Within r²SCAN+rVV10, the etch step (*Si)2(*SiH)SiH + Br2(g) → (*Si)(*SiH)SiHBr + *SiBr (Br2 breaking the Si-Si back bond) on Si(100)-(2×1) surface with every surface dimer terminated by one H per atom (1.18 nm² surface cell) is found to have a length of the new Si-Br bond in the product (shorter of two) of 2.25 Å and a length of the new Si-Br bond in the product (longer of two) of 2.29 Å.